We ran DFT (PBEsol) on the band of the rock of CH3 bonded to Si (mixed with the antisymmetric Si-C stretch of CH3 bonded to Si; the 3rd highest in wavenumber of 3 such; 3 modes per cell) at the reacting site after the step SiMe3Cl → SiMe3* + Cl* on bare monoclinic HfO2 (-111) slab (1.3 nm² cell) (remark: not checked against measurements; the product may have lower forms) and found that its per-cell infrared absorption intensity for light polarized normal to the surface is 1.0 km/mol.
When the reaction Hf(TMEDA)* + 4 F* → Hf vacancy + HfF4(TMEDA)(g) (TMEDA = tetramethylethylenediamine) at a top Hf atom (originally bonded to 6 F) on non-crystalline HfOF2 (1.39 nm² cell) is calculated with HSE06-D3(BJ)//r2SCAN+rVV10 (remark: not checked against measurements; one site of one small amorphous model), the E_des(etch product) is 2.63 eV.